Calculated properties

Crystal	Case	Theory	Remark	Result
a-Al2O3 (7.2 OH/nm²)	reaction O-H* + MoCl5 → O-MoCl4* + HCl at a full inhibitor layer of benzenethiol (bound by PhSH + OH* → C6H5S* + H2O; 2.7 per nm²), less one molecule per cell,, 1.11 nm² cell	r2SCAN+rVV10	one patch of a glass that a learned potential made; the slab has a lower form	reacting H-Cl distance at the transition state 1.44 Å; reacting Mo-O distance at the transition state 1.95 Å; reacting O-H distance at the transition state 1.35 Å; reacting Mo-Cl distance at the transition state 2.79 Å
non-crystalline Si3N4 with 4.3 surface NH2 and 4.3 surface NH per square nanometer	reaction N-H* + TiCl4 → N-TiCl3* + HCl at a full inhibitor layer of acetic acid (bound by AcOH + NH2* → C2H3O2* + NH3; 4.3 per nm²), 1.16 nm² cell	r2SCAN+rVV10	one patch of a glass that a learned potential made; the slab has a lower form	reacting H-Cl distance at the transition state 1.44 Å; reacting Ti-N distance at the transition state 1.96 Å; reacting N-H distance at the transition state 1.47 Å; reacting Ti-Cl distance at the transition state 3.22 Å
OH-terminated α-cristobalite SiO2(101) (single silanols, 4.9 OH/nm²)	reaction O-H* + MoO2Cl2 → O-MoO2Cl* + HCl at a full inhibitor layer of (dimethylamino)trimethylsilane (bound by SiMe3(NMe2) + H* → SiC3H9* + C2H7N; 2.5 per nm²), less one molecule per cell,, 1.63 nm² cell	r2SCAN+rVV10	-	reacting H-Cl distance at the transition state 1.41 Å; reacting Mo-O distance at the transition state 1.98 Å; reacting O-H distance at the transition state 1.40 Å; reacting Mo-Cl distance at the transition state 2.75 Å
a-HfO2 (6.7 OH/nm²)	reaction O-H* + HfCl4 → O-HfCl3* + HCl at a full inhibitor layer of iodoethane (bound by EtI → C2H5* + I*; 1.7 per nm²), less one molecule per cell,, 1.19 nm² cell	r2SCAN+rVV10	one patch of a glass that a learned potential made	reacting H-Cl distance at the transition state 1.38 Å; reacting Hf-O distance at the transition state 2.01 Å; reacting O-H distance at the transition state (shortest of 3) 0.97 Å; reacting O-H distance at the transition state (longest of 3) 4.32 Å; reacting Hf-Cl distance at the transition state 2.90 Å
hydroxylated monoclinic ZrO2(-111), with 4.5 bridging OH per nm²	reaction O-H* + HfCl4 → O-HfCl3* + HCl at a full inhibitor layer of bis(dimethylamino)dimethylsilane (bound by SiMe2(NMe2)2 + H* → SiC4H12N* + C2H7N; 2.3 per nm²), less one molecule per cell,, 1.33 nm² cell	r2SCAN+rVV10	-	reacting H-Cl distance at the transition state 1.41 Å; reacting Hf-O distance at the transition state 1.94 Å; reacting O-H distance at the transition state 1.44 Å; reacting Hf-Cl distance at the transition state 3.17 Å
a-TiO2 (4.1 OH/nm²)	reaction O-H* + MoCl5 → O-MoCl4* + HCl at a full inhibitor layer of bis(dimethylamino)dimethylsilane (bound by SiMe2(NMe2)2 + H* → SiC4H12N* + C2H7N; 2.0 per nm²), less one molecule per cell,, 1.46 nm² cell	r2SCAN+rVV10	one patch of a glass that a learned potential made	reacting H-Cl distance at the transition state 1.52 Å; reacting Mo-O distance at the transition state 1.92 Å; reacting O-H distance at the transition state 1.25 Å; reacting Mo-Cl distance at the transition state 2.68 Å